Computed values

Ga on As's site near the interface of Al2O3 on cation-terminated In0.5Ga0.5As(001), 2.6 Å into the In0.5Ga0.5As from interface 1, the upper cation-terminated (001) face of In0.5Ga0.5As against Al2O3, at a site bonded to 2 Ga + 2 In | HSE06 (remark: one site in one model; one charge is only metastable; includes a wider rearrangement of the stack; not converged with the cell's size; its depth differs with its charge; this method missed its lab check; includes rebonding) | trap energy ET − Ev in In0.5Ga0.5As band-edge reference, vertical transition +1 → 0: 0.96 eV | energy gained by relaxing the defect in charge state 0 from the geometry of charge state +1: 1.03 eV | offset ΔQ of the potential energy minima in the configuration coordinate diagram, +1/0: 30.7 amu^½ Å
As vacancy near the interface of pseudomorphic In0.5Ga0.5As on InP(001), 9.6 Å from interface 2 on the In0.5Ga0.5As side, at a site with 2 Ga and 2 In nearest neighbours | HSE06 (remark: one site in one model; one charge is only metastable; the defect moves or rebonds away from this site; not converged with the cell's size; this method missed its lab check) | trap energy ET − Ev in In0.5Ga0.5As band-edge reference, vertical transition -2 → -3: 1.19 eV | energy gained by relaxing the defect in charge state -3 from the geometry of charge state -2: 0.23 eV | trap energy ET − Ev in In0.5Ga0.5As band-edge reference, vertical transition -3 → -2: 0.74 eV | energy gained by relaxing the defect in charge state -2 from the geometry of charge state -3: 0.21 eV | offset ΔQ of the potential energy minima in the configuration coordinate diagram, -2/-3: 5.5 amu^½ Å